r2SCAN+rVV10 run on clean Co(0001), C atom (bonded to 3 C and Pt) of intact adsorbed Pt(MeCp)Me3, adsorbed at an areal density of 1.19/nm² (remark: at best metastable, as a reacted form is lower) finished: lower end of the C–C bond-length range = 1.41 Å, maximum C–C bond length = 1.49 Å, interatomic distance between bonded C and Pt atoms = 2.33 Å, height relative to the topmost heavy atom of the surface before adsorption = 3.0 Å
r2SCAN+rVV10 run on hydroxylated monoclinic ZrO₂ (-111) facet with 4.5 μ-OH groups per nm², C atom (bonded to 2 C and F) of intact adsorbed hexafluorobutadiene, adsorbed at an areal density of 0.75/nm² finished: lower end of the C–C bond-length range = 1.33 Å, maximum C–C bond length = 1.44 Å, interatomic distance between bonded C and F atoms = 1.39 Å, height relative to the topmost heavy atom of the surface before adsorption = 1.6 Å
r2SCAN+rVV10 run on diamond(100)-(2×1), with one H on each dimer atom, surface C atom (bonded to 3 C, and to O of the adsorbate; level with the adsorbate-free surface's top heavy atom) beside reacted atomic O (turned into OH (with H from the slab, on C)), adsorbed at an areal density of 0.99/nm² (remark: other products may be lower) finished: lower end of the C–C bond-length range = 1.54 Å, maximum C–C bond length = 1.63 Å, interatomic distance of the C-O bond (substrate to adsorbate) = 1.42 Å
r2SCAN+rVV10 run on clean Rh(111), C atom (bonded to 3 C, and to Rh of the surface) of intact adsorbed Ru(EtCp)2, adsorbed at an areal density of 1.01/nm² (remark: partly dissociated, with a bond stretched by over 18%) finished: lower end of the C–C bond-length range = 1.43 Å, maximum C–C bond length = 1.51 Å, carbon–rhodium bond distance to the surface = 2.19 Å, height relative to the topmost heavy atom of the surface before adsorption = 2.2 Å
r2SCAN+rVV10 run on clean Ir(111), C atom (in C5H4; bonded to 2 C, and to 2 Ir of the surface) of the adsorbed product of the step C5H5* → C5H4* + H* (earlier: Cp is adsorbed alone), adsorbed at an areal density of 0.98/nm² (remark: the product may have lower forms) finished: lower end of the C–C bond-length range = 1.48 Å, maximum C–C bond length = 1.49 Å, min. C-Ir bond length (to surface) = 2.07 Å, d_max(C–Ir_surf) = 2.37 Å, height relative to the topmost heavy atom of the surface before adsorption = 1.7 Å